Simulation summary

Crystal; System; Theory; Remark; Shift in N 1s binding energy from that of N bonded to 2 C and Si in SiH3(NiPr2) vapor [eV]; Initial-state part of the N 1s shift (relative to N bonded to 2 C and Si in gaseous SiH3(NiPr2)) [eV]; Final-state (screening) part of the N 1s shift (relative to N bonded to 2 C and Si in gaseous SiH3(NiPr2)) [eV]
dehydrated amorphous SiO2 with strained, exposed Si sites and 1.4 free OH/nm²; N atom (bonded to 2 C and Si, and to Si of the surface) of intact adsorbed SiH3(NiPr2), θ = 0.69 nm⁻²; r²SCAN ΔSCF on r²SCAN+rVV10 geometries; "not checked against measurements; one small patch, and a learned potential made the glass; the surface is metastable, as it has a lower form; at best metastable, as a reacted form is lower"; 2.05; 3.17; -1.12